DFT results

[r²SCAN] YAgSn2 in P4/mmm: lightness in the CIE L*a*b* color space = 84, redness (a*) = 1, CIE 1976 b* coordinate = 3, chroma (C*ab) = 3
[r²SCAN] ZrTiAl2 in P4/mmm: lightness in the CIE L*a*b* color space = 75, redness (a*) = 2, CIE 1976 b* coordinate = 1, chroma (C*ab) = 2
[r²SCAN] SrAuZn2Si in I4mm: lightness in the CIE L*a*b* color space = 78, redness (a*) = -3, CIE 1976 b* coordinate = -3, chroma (C*ab) = 4
[r²SCAN] ScNiB4 in I4/mmm: lightness in the CIE L*a*b* color space = 75, redness (a*) = 1, CIE 1976 b* coordinate = 4, chroma (C*ab) = 4
[r²SCAN] TaRh2 in C2/m: lightness in the CIE L*a*b* color space = 80, redness (a*) = 0.00, CIE 1976 b* coordinate = -1, chroma (C*ab) = 1
[r²SCAN] SrCaAgAu in Amm2: lightness in the CIE L*a*b* color space = 79, redness (a*) = 3, CIE 1976 b* coordinate = 2, chroma (C*ab) = 3
[r²SCAN] Nb2VFe in P4/mmm: lightness in the CIE L*a*b* color space = 81, redness (a*) = 0.00, CIE 1976 b* coordinate = 0.00, chroma (C*ab) = 1
[r²SCAN] Ca3YPd8 in R3m: lightness in the CIE L*a*b* color space = 79, redness (a*) = 1, CIE 1976 b* coordinate = 4, chroma (C*ab) = 4